Calculated properties

When Ba1 F4 Zn1 (space group Cmc2<sub>1</sub>) is calculated with r2SCAN+rVV10, the calculated band gap is 5.4 eV.